cubic perovskite KMnF3 (space group Pm-3m) by PBEsol → magnetization M 1.0 μ_B/atom
Co5Fe2NiPt8 (space group I-42m, no. 121) by LDA → magnetization M 1.1 μ_B/atom
FeSe, (10-10) film, about 10 Å thick, with S for the outermost Se by PBE → magnetization M 1.0 μ_B/atom
CoFe4 (space group I4/mmm, no. 139) by PBE → magnetization M 2.3 μ_B/atom
1T-chromium ditelluride, 2D sheet, 1 layer by HSE06 → magnetization M 0.8 μ_B/atom
Fe4HfMnO8 (space group F-43m, no. 216) by PW91 (remark: not the ground state) → magnetization M 1.6 μ_B/atom
CoIr (space group P4/mmm, no. 123) by PBEsol → magnetization M 0.4 μ_B/atom
CoPd (space group P-6m2, no. 187), (11-20)-oriented surface, 4.0 Å film by PBEsol → magnetization M 1.1 μ_B/atom